Computed values

We ran B3LYP-D4/C-PCM with 12 explicit outer waters on [Fe(C2H3O2)(OH)(H2O)4](aq) (octahedral, quintet, ligand bound by 1 carboxyl O; ligand, in any protonation state: acetate) (remark: a structure keeps a stray imaginary mode) and found that its mean bond length from Fe to the ligand's carboxyl O is 2.137 Å, its mean bond length from Fe to hydroxide is 2.008 Å, its mean bond length from Fe to water is 2.252 Å, its number of hydrogen bonds donated to the outer waters is 8 and its number of hydrogen bonds accepted from the outer waters is 8. When the band of the O-C stretch of CH3 bonded to O (mixed with the Si-O stretch of O bonded to C and Si; 3 modes per cell) at the reacting site after the step O-H* + Si(nPr)(OMe)3 → O-Si(OMe)3* + C3H8 on amorphous SiO2 with 4.1 OH per nm² (1.5 nm² cell) is calculated with DFT-PBEsol (remark: not checked against measurements; one small patch, and a learned potential made the glass; the product may have lower forms), the infrared intensity (per cell, field normal to the surface) is 270 km/mol. When the gas-phase dissociative electron attachment e⁻ + BMe2(hfac) → BMe2 + hfac⁻ (hfac: hexafluoroacetylacetonato) is calculated with r2SCAN-D4//ωB97X-D3(BJ) (remark: not checked against measurements), the thermochemical threshold energy at 0 K is 1.39 eV. When monoclinic P21/c ZrO2 with 6.25% cation-site Tm doping and 1.56% of O sites vacant for charge compensation (zero external stress, random alloy modelled by one Zr30Tm2O63 SQS) is calculated with r2SCAN+rVV10 (remark: not checked against measurements), the mean optical permittivity is 4.81. When an O atom (bonded to 4 In at 2.16 to 2.23 Å) (the higher in coupling of 2 such) in In2O3 (amorphous) (pristine, quenched model 7) is calculated with DFT-r2SCAN (remark: such values missed their lab check; a learned potential made the glass; the sign means little, as η is near 1), the quadrupole coupling C_Q of ¹⁷O is 1.74 MHz and the field-gradient asymmetry η is 0.93. When an O atom (bonded to 1 In, 1 Ga and 1 Zn; 3.86 Å from the defect) at an O vacancy (charge +2; the missing O was bonded to 3 Ga; nearest metals Ga at 1.7 Å, Ga at 2.3 Å, Ga at 2.3 Å, Ga at 3.4 Å and Ga at 3.6 Å) in amorphous 1:4:1 indium-gallium-zinc oxide is calculated with DFT-r2SCAN (remark: such values missed their lab check; a learned potential made the glass), the quadrupole coupling C_Q of ¹⁷O is 5.32 MHz and the field-gradient asymmetry η is 0.28. We ran r2SCAN with a full core hole on the mean spectrum of 8 random O atoms in amorphous 1:1:2 indium-gallium-zinc oxide (quenched structure 7, no defects, broadening of 1 eV, energy axis shifted so the ZnO peak matches experiment) (remark: such values missed their lab check; a learned potential made the glass) and found that its onset of the O K-edge absorption (where the cross-section reaches 0.25 Mb) is 532.03 eV, its centroid of the O K-edge absorption (over 528 to 548 eV) is 538.68 eV, its peak energy of the O K-edge absorption (1st of 2 peaks) is 534.5 eV and its peak energy of the O K-edge absorption (2nd of 2 peaks) is 537.9 eV. When an extra Be atom in organosilicate glass (SiCOH) with two methyl groups to three Si (charge 0, mean over cells) is calculated with DFT-r2SCAN (remark: the glass is a bond-switching model; charge or spin leaves the guest in some cells), the Bader charge of Be (at the transition state of migration) is 1.69 e, the net spin moment (at the transition state of migration) is 0.0 μB, the distance from Be to its nearest atom (at the transition state of migration) is 1.38 Å and the strain energy of the glass (at the transition state of migration) is 7.54 eV.